Computed values

At the r²SCAN with spin–orbit coupling level, n-type carriers in β-HgS (#216) (remark: The undoped crystal's own electrons and holes change the coefficient by 10 μV/K or more up to 10¹⁸ per cm³ at 300 K, up to 10¹⁹ at 600 K and up to 10¹⁹ at 900 K, and the second set's often at heavier doping and lower temperature too. Those values hang on the gap, and on giving electrons and holes the same relaxation time. r2SCAN usually makes a gap too narrow. HSE06 gives these bands a gap of 0.37 eV) shows a S at carrier concentration 1e+18 cm⁻³ and T = 900 K of -40 uV/K and a S at carrier concentration 1e+19 cm⁻³ and T = 900 K of -63 uV/K.
At the r²SCAN with spin–orbit coupling level, n-type carriers in YCl₃ (#12) shows a S at carrier concentration 1e+18 cm⁻³ and T = 900 K of -777 uV/K, a S at carrier concentration 1e+19 cm⁻³ and T = 900 K of -579 uV/K, a S at carrier concentration 1e+20 cm⁻³ and T = 900 K of -381 uV/K and a S at carrier concentration 1e+21 cm⁻³ and T = 900 K of -188 uV/K.
At the HSE06 with spin–orbit coupling level, electrons in Ca3Ga2As4 (Pnnm) shows a S at carrier concentration 1e+18 cm⁻³ and T = 900 K of -535 uV/K, a S at carrier concentration 1e+19 cm⁻³ and T = 900 K of -383 uV/K, a S at carrier concentration 1e+20 cm⁻³ and T = 900 K of -210 uV/K and a S at carrier concentration 1e+21 cm⁻³ and T = 900 K of -50 uV/K.
At the HSE06 with spin–orbit coupling level, free holes in Ca₄YO(BO₃)₃ (#8) shows a S at carrier concentration 1e+18 cm⁻³ and T = 900 K of 782 uV/K, a S at carrier concentration 1e+19 cm⁻³ and T = 900 K of 583 uV/K, a S at carrier concentration 1e+20 cm⁻³ and T = 900 K of 385 uV/K and a S at carrier concentration 1e+21 cm⁻³ and T = 900 K of 187 uV/K.
At the HSE06 with spin–orbit coupling level, n-type carriers in Na₂HPO₄·H₂O (#2) shows a S at carrier concentration 1e+18 cm⁻³ and T = 900 K of -548 uV/K, a S at carrier concentration 1e+19 cm⁻³ and T = 900 K of -351 uV/K and a S at carrier concentration 1e+20 cm⁻³ and T = 900 K of -166 uV/K.
At the r²SCAN with spin–orbit coupling level, n-type carriers in AgCuGa₂Se₄ (#82) (remark: The undoped crystal's own electrons and holes change the coefficient by 10 μV/K or more up to 10¹⁸ per cm³ at 900 K, and the second set's often at heavier doping and lower temperature too. Those values hang on the gap, and on giving electrons and holes the same relaxation time. r2SCAN usually makes a gap too narrow. HSE06 gives these bands a gap of 1.28 eV) shows a S at carrier concentration 1e+18 cm⁻³ and T = 900 K of -270 uV/K, a S at carrier concentration 1e+19 cm⁻³ and T = 900 K of -165 uV/K and a S at carrier concentration 1e+20 cm⁻³ and T = 900 K of -64 uV/K.
At the HSE06 with spin–orbit coupling level, free holes in spinel MgRh₂O₄ (#227) shows a S at carrier concentration 1e+18 cm⁻³ and T = 900 K of 882 uV/K, a S at carrier concentration 1e+19 cm⁻³ and T = 900 K of 684 uV/K, a S at carrier concentration 1e+20 cm⁻³ and T = 900 K of 486 uV/K and a S at carrier concentration 1e+21 cm⁻³ and T = 900 K of 288 uV/K.
At the r²SCAN with spin–orbit coupling level, free holes in 3R-MoTe₂ (remark: The undoped crystal's own electrons and holes change the coefficient by 10 μV/K or more up to 10¹⁹ per cm³ at 900 K, and the second set's often at heavier doping and lower temperature too. Those values hang on the gap, and on giving electrons and holes the same relaxation time. r2SCAN usually makes a gap too narrow. HSE06 gives these bands a gap of 1.18 eV) shows a S at carrier concentration 1e+18 cm⁻³ and T = 900 K of 50 uV/K, a S at carrier concentration 1e+19 cm⁻³ and T = 900 K of 503 uV/K, a S at carrier concentration 1e+20 cm⁻³ and T = 900 K of 358 uV/K and a S at carrier concentration 1e+21 cm⁻³ and T = 900 K of 176 uV/K.